| formula | space group | case | lab value | method | result |
|---|---|---|---|---|---|
| Zr$_3$TiMo$_8$O$_{32}$ | C2 | gap: own, wavelength: 589, thickness: 500 | - | r2SCAN with independent particles and r2SCANh's gap | spread of the onset of absorption between polarisations 0.13 eV; absorption coefficient at 589 nm 0.00 per μm; limiting solar efficiency of a film 500 nm thick 0.0 %; electronic permittivity by independent particles 5.04; Abbe number 20.4 |
| Zr$_2$MnIr$_3$ | R-3m | - | - | r²SCAN | density 13.67 g/cm³; energy above competing phases 45 meV/atom; cohesive energy 6.78 eV/atom; states at Fermi level 0.82 per eV per atom |
| ZrMoN | P4/nmm | - | - | r²SCAN | surface energy of the lowest termination of the easiest face at the N-rich limit 1.27 J/m²; work function of the lowest termination of the easiest face at the N-rich limit 1.51 eV |
| ordered Hg$_{0.75}$Zn$_{0.25}$S | P-43m | - | - | r2SCAN+rVV10 | volume 23.9 Å³ per atom |
| V$_2$AlC MAX phase | - | - | - | r²SCAN | magnetic moment 0.00 μB per atom |
| C$_2$N$_2$ | Pbca | - | - | r2SCAN+rVV10, without spin-orbit coupling, over all directions | electron effective mass 2.29 electron masses |
| FeTi$_2$O$_5$ | Cmcm | - | - | HSE06 | formation energy -2.82 eV per atom |
| MnVO4 | Imma | start: r²SCAN | - | spin-polarised G₀W₀@r2SCAN | margin from the conduction edge up to the lowest empty d level by G0W0 from r2SCAN 0.00 eV |
| (110)-oriented CsCl-type LaZn surface | - | - | - | the study of adsorption in HSE06 (starting from r2SCAN's structures) | adsorption energy of COOH by HSE06 -1.68 eV; adsorption energy of COOH less that of HCOO by HSE06 1.443 eV; adsorption energy of HCOO by HSE06 -3.12 eV |
| CaZn2Si2 | I4/mmm | - | - | r2SCAN+rVV10 | density 4.26 g/cm³; cohesive energy 3.39 eV/atom; states at Fermi level 0.151 per eV per atom |
| AgCoF6 | P-1 | - | - | r2SCAN+U | shear modulus 19 GPa; Young's modulus 46 GPa |
| BaPd3Cu2 | P6/mmm | (20-21) surface | - | PBEsol | work function 3.67 eV |
| LiLuS$_2$ | R-3m | - | - | HSE06 | theoretical least direct gap 4.21 eV |
| tetragonal NaNbO$_3$ | P4/mbm | - | - | r²SCAN | shear modulus 112 GPa; Young's modulus 269 GPa |
| Mn$_4$N$_3$ | I4/mmm | - | - | r²SCAN | density 6.13 g/cm³; energy above competing phases 27 meV/atom; cohesive energy 4.46 eV/atom; states at Fermi level 0.34 per eV per atom |
| Mn$_3$Co | Cmcm | - | - | r²SCAN | largest atomic moment 3.59 μB; magnetisation 1.01 T; size of the spin polarisation at Fermi level 6 %; lead of parallel spins over the best other order -245 meV per magnetic atom |
| AsS2 | C2 | - | - | r²SCAN | density 3.03 g/cm³; energy above competing phases 18 meV/atom; cohesive energy 3.03 eV/atom |
| TbCrO3 | Pnma | - | - | HSE06 | formation energy -3.08 eV per atom |
| Ba$_5$Ti$_2$W$_2$O$_{15}$ | P-3m1 | - | - | r²SCAN | bulk modulus 132 GPa |
| MgNi$_{12}$Al$_3$ | P4/mmm | - | - | r²SCAN | magnetic moment 0.25 μB per atom |
| ordered Sr$_{0.8}$Ca$_{0.2}$O | R-3m | - | - | HSE06 | theoretical least direct gap 4.99 eV; theoretical band gap with spin-orbit coupling 4.81 eV; density 4.76 g/cm³; energy above competing phases 17 meV/atom |
| GeSiO4 | P3121 | - | - | DD-r2SCANH with spin-orbit coupling | excess of the least direct gap over the band gap by DD-r2SCANH 0.12 eV |
| (100)-oriented HfPdCu$_2$ surface | Pmmn | - | - | r²SCAN | work function 4.54 eV |
| La$_4$Zn$_3$Bi$_8$ | I-42m | - | - | r2SCAN+rVV10 | bulk modulus 55 GPa |
| Ba$_3$P$_2$ | I-42d | - | - | HSE06 | theoretical band gap 0.77 eV |
| Pr$_2$VSbO$_8$ | I-4m2 | - | - | r²SCAN | volume 15.6 Å³ per atom |
| KBe$_4$P$_3$ | P4/mmm | - | - | r²SCAN | magnetic moment 0.00 μB per atom |
| DyIr2Si2 | P4/nmm, no. 129 | - | - | r²SCAN | elongation of the equilibrium shape 1; flatness of the equilibrium shape 1.015; share of the equilibrium shape on its main form of face 39 %; mean surface energy of the equilibrium shape 1.83 J/m²; formation energy of a 5 nm particle -0.922 eV per atom; sphericity of the equilibrium shape 0.96 |
| (100)-oriented Ag$_{18}$MnN$_6$Se$_5$O$_{18}$ surface | P1 | - | - | r²SCAN | surface energy 0.45 J/m² |
| Pd13Se2 | P-1 | (212) surface | - | r²SCAN | surface energy 1.18 J/m² |
| rock salt SnSe | - | - | SnSe (Pnma): density = 6.18 g/cm³ (theoretical (fully dense) density), cohesive energy = 619 kJ/mol (heats of formation) | r²SCAN | density 6.03 g/cm³; cohesive energy 3.30 eV/atom; states at Fermi level 0.013 per eV per atom |
| UReB$_4$ | Pbam | - | - | r2SCAN+rVV10 | bulk modulus 258 GPa |